DFT results

r²SCAN run on Ag1 Ir1 O6 V1 (P-31c) finished: electric field gradient Vzz at Ir = 8.43 ×10²¹ V/m², (Vxx − Vyy)/Vzz at the Ir site = 0.04, size of the Ir NMR quadrupolar coupling CQ = 166 MHz, highest Ir NQR frequency = 83.2 MHz
r²SCAN run on Ga4 Ir3 La2 Ni1 (P-4m2) finished: electric field gradient Vzz at Ni = 0.02 ×10²¹ V/m²
r²SCAN run on Mo1 Pt1 Rh1 W1 (Pmmm) finished: electric field gradient Vzz at W = 2.18 ×10²¹ V/m², (Vxx − Vyy)/Vzz at the W site = 0.42, electric field gradient Vzz at Mo = 0.86 ×10²¹ V/m², (Vxx − Vyy)/Vzz at the Mo site = 0.51, size of the Mo NMR quadrupolar coupling CQ = 0.459 MHz, highest Mo NQR frequency = 0.132 MHz
r²SCAN run on Ca2 Ir3 O8 (R-3m) finished: electric field gradient Vzz at Ir = 13.9 ×10²¹ V/m², (Vxx − Vyy)/Vzz at the Ir site = 0.15
r²SCAN run on Au1 Pd5 Sr8 (I-4) finished: electric field gradient Vzz at Au = -9.46 ×10²¹ V/m², (Vxx − Vyy)/Vzz at the Au site = 0.00, size of the Au NMR quadrupolar coupling CQ = 125 MHz, highest Au NQR frequency = 62.6 MHz
r²SCAN run on Ga1 In4 Ir1 La1 (P4/mmm) finished: electric field gradient Vzz at Ir = 1.65 ×10²¹ V/m², (Vxx − Vyy)/Vzz at the Ir site = 0.00
r²SCAN run on NiPdPtSn (P4/nmm) finished: electric field gradient Vzz at Pt = -10.7 ×10²¹ V/m², (Vxx − Vyy)/Vzz at the Pt site = 0.00
r²SCAN run on Au1 Ir2 Ti2 (P4/mbm) finished: electric field gradient Vzz at Ir = -3.19 ×10²¹ V/m², (Vxx − Vyy)/Vzz at the Ir site = 0.56